Simulation summary

We ran DFT (r2SCAN) on Pd5Pt (P-62m, no. 189) and found that its density of states within about 0.2 eV of the Fermi level is 2.100 states/eV per atom, its shear modulus (Hill average) is 35.46 GPa, its Young's modulus (Hill average) is 100.3 GPa, its elastic constant C11 is 261.1 GPa, its elastic constant C12 is 199.3 GPa and its elastic constant C13 is 141.5 GPa. When MnPtPdNi5 (P4/mmm, no. 123) is calculated with PBEsol+SOC, the density of states within about 0.2 eV of the Fermi level is 1.452 states/eV per atom, the largest spin moment on one atom is 3.117 μB and the largest orbital moment on one atom, in size is 0.067 μB. When CaMgSb (I4/mmm, no. 139) (-3% [001] uniaxial strain, lateral dimensions fixed) is calculated with DFT (PBEsol), the density of states within about 0.2 eV of the Fermi level is 0.259 states/eV per atom, the energy relative to the unstrained cell is 7.899 meV/atom and the uniaxial stress, positive in tension is -3.301 GPa. We ran DFT (PBEsol) on Sc5InTe4 (I4/m, no. 87) (pressure: 0.5 GPa) and found that its density of states within about 0.2 eV of the Fermi level is 0.487 states/eV per atom.